First-principles data

1. AlGaInAs$_{3}$(11$\bar{2}$0) slab (space group P3m1, no. 156), 6.2 Å thick: HSE06@PBE ionization potential 5.48 eV
2. CuPt-ordered Ga$_{2}$AsSb(11$\bar{2}$0) slab (space group R3m, no. 160), 8.5 Å thick: DFT (PBE) ionization potential 4.75 eV
3. B1 PbS(001) slab, 8.9 Å thick: LAK ionization potential 4.65 eV [measured: PbS (Fm-3m): ionisation energy 5 eV (photoemission threshold)]
4. InSbTe$_{3}$, two-dimensional structure: DFT (PBE) ionization potential 5.03 eV
5. aluminium trichloride (space group C2/m, no. 12), freestanding sheet, 1 layer: PBE+D3(BJ) ionization potential 7.90 eV
6. ScGaO3 (space group C2/m), (100) surface, 19.0 Å film: DFT (PBE) ionization potential 6.46 eV
7. GeSSe (space group P3m1, no. 156), two-dimensional structure, layer number N = 1: PBE+D3 (remark: doubtful) ionization potential 5.62 eV
8. Al$_{2}$In$_{3}$As$_{2}$Sb$_{3}$(100) slab (space group Imm2, no. 44), 8.9 Å thick: DFT (r2SCAN) ionization potential 4.89 eV
9. Na2Li2TeSe (space group R3m), (11-20) surface, 9.4 Å film: HSE06@PBE ionization potential 4.96 eV
10. Zn$_{3}$HgCdS$_{5}$(11$\bar{2}$0) slab (space group R3m, no. 160), 3.9 Å thick: DFT (PBE) ionization potential 6.03 eV
11. GaAlP2 (space group R3m), (11-20) surface, 7.8 Å film: DFT (PBE) ionization potential 5.58 eV
12. In2CTe (space group R3m), (11-20) surface, 5.9 Å film: DFT (PBEsol) ionization potential 4.66 eV
13. GeSiO$_{4}$(010) slab (space group P2$_{1}$2$_{1}$2, no. 18), 9.4 Å thick: DFT (r2SCAN) ionization potential 7.82 eV
14. HfTiO4 (space group P-421m), (100) surface, 9.5 Å film: DFT (PBE) ionization potential 7.55 eV
15. AlGa$_{2}$P$_{2}$As(11$\bar{2}$0) slab (space group P3m1, no. 156), 7.8 Å thick: DFT (PBEsol) ionization potential 5.36 eV
16. Ga$_{2}$Ge$_{2}$O$_{7}$(001) slab (space group C2/c, no. 15), 9.3 Å thick: SCAN ionization potential 7.75 eV
17. alpha-Ga$_{2}$O$_{3}$(0001) slab (space group R$\bar{3}$c, no. 167), 11.2 Å thick: DFT (PBEsol) ionization potential 6.89 eV
18. InBP$_{2}$(11$\bar{2}$0) slab (space group P3m1, no. 156), 5.4 Å thick: DFT (r2SCAN) ionization potential 5.11 eV
19. β-cristobalite SiO2 (space group I-42d), (110) surface, 8.8 Å film: DFT (r2SCAN) ionization potential 8.44 eV [measured: SiO2 (amorphous): ionisation energy 9.4 eV]
20. AlGaN$_{2}$(11$\bar{2}$0) slab (space group P3m1, no. 156), 9.5 Å thick: HSE06@PBE ionization potential 6.72 eV
21. In2SeS (space group R3m), sheet, 2 layers: PBE+D3 (remark: doubtful) ionization potential 6.05 eV
22. Zr$_{2}$HfS$_{6}$, point defect V$_{\mathrm{Zr}}^{×}$ in a sheet, simulation box of 27 atoms: hybrid DFT (HSE06) (remark: doubtful) ionization potential 7.07 eV
23. InSbSe$_{2}$Te, two-dimensional structure: DFT (PBE) (remark: doubtful) ionization potential 5.29 eV
24. Hg$_{2}$SiO$_{4}$ (space group Fddd, no. 70), two-dimensional structure, layer count 2: DFT-LDA ionization potential 7.09 eV
25. Li2VO2F (space group C2/m), (110) surface, 7.9 Å film: hybrid DFT (HSE06) ionization potential 3.81 eV
26. Sb$_{4}$SeTe$_{5}$ (space group C2/m, no. 12), two-dimensional structure, layer count 2: PBE+D3(BJ) ionization potential 4.67 eV
27. Hg5Se2Te3 (space group Imm2), (100) surface, 9.2 Å film: revPBE+D3 ionization potential 5.02 eV
28. GaIn$_{2}$Se$_{3}$ (space group P1, no. 1), two-dimensional structure, layer count 2: HSE06@PBE ionization potential 5.97 eV
29. GaAlSe3 (space group Cm), (010) surface, 3.8 Å film: vdW-DF ionization potential 5.02 eV
30. GeP, two-dimensional structure: DFT (r2SCAN) ionization potential 5.91 eV
31. MoWS$_{4}$, two-dimensional structure: hybrid DFT (HSE06) ionization potential 6.21 eV
32. ScSbSe$_{2}$Te (space group R3m, no. 160), two-dimensional structure, layer number N = 1: PBE+D3(BJ) (remark: doubtful) ionization potential 5.98 eV